Crystal, Symmetry, Case, Theory, Result
monoclinic Zn2O(CN2), C2/c, -, r2SCAN+rVV10, volume 12.1 Å³ per atom
trigonal Si2O3I2, P321, -, derived from diffusion Monte Carlo on cohesion (with LDA's fixed nodes) and from the RPA on formation and cohesion (on r2SCAN's orbitals), cohesive energy missed by the RPA 0.30 eV/atom
tetragonal CdIn2GeAs4, I-42m, start: HSE06, G0W0@HSE06 with spin-orbit coupling, classification margin from one-shot GW 0.37 eV; signed inversion gap at the G0W0 level (negative when bands are inverted) 0.37 eV
ScTaB4, Immm, (001) surface, r²SCAN, surface energy per unit area 3.83 J/m²